Computed values

Crystal; Case; Method; Remark; Result
AlN (P63mc) with C on 1.39% of the Al sites (6.7×10²⁰ cm⁻³); periodic array of neutral dopants, at the undoped r2SCAN lattice, site symmetry m, no spin-orbit coupling; TASK on r2SCAN geometries; "not checked against measurements; another form is close in energy, and other methods may prefer it"; "calculated lowest majority-spin in-gap impurity band centre, E − E_VBM 0.96 eV; calculated bottom of the lowest-lying majority-spin impurity band within the bandgap, relative to the VBM 0.95 eV; calculated lowest spin-majority gap impurity band, upper edge above the VBM 0.98 eV; occupation of the lowest in-gap majority-spin impurity band 100 %; percentage of the lowest majority-spin impurity band in the gap residing on C 0.0 %; share on C's neighbours of the lowest majority-spin impurity band in the gap 69 %"
β-phase Ga₂O₃ (C2/m) at a doping level of 3.2×10²¹ cm⁻³ (W substituting for 8.33% of the Ga atoms); ordered neutral dopants, site CN = 6 (O neighbors), undoped-host lattice (r2SCAN), site sym. m, w/o SOC; LAK on r2SCAN geometries; not checked against measurements; "calculated lowest majority-spin in-gap impurity band centre, E − E_VBM 3.08 eV; calculated bottom of the lowest-lying majority-spin impurity band within the bandgap, relative to the VBM 2.90 eV; calculated lowest spin-majority gap impurity band, upper edge above the VBM 3.19 eV; occupation of the lowest in-gap majority-spin impurity band 100 %; percentage of the lowest majority-spin impurity band in the gap residing on W 81 %; share on W's neighbours of the lowest majority-spin impurity band in the gap 10 %"
4H-SiC (P63mc) with Zn on 2.78% of the C sites (1.3×10²¹ cm⁻³); periodic array of neutral dopants, site beside 4 Si (hexagonal), at the undoped r2SCAN lattice, site symmetry 3m, no spin-orbit coupling; TASK on r2SCAN geometries; "not checked against measurements; another form is close in energy, and other methods may prefer it"; "calculated lowest majority-spin in-gap impurity band centre, E − E_VBM 1.32 eV; calculated bottom of the lowest-lying majority-spin impurity band within the bandgap, relative to the VBM 1.15 eV; calculated lowest spin-majority gap impurity band, upper edge above the VBM 1.39 eV; occupation of the lowest in-gap majority-spin impurity band 100 %; percentage of the lowest majority-spin impurity band in the gap residing on Zn 31 %; share on Zn's neighbours of the lowest majority-spin impurity band in the gap 30 %"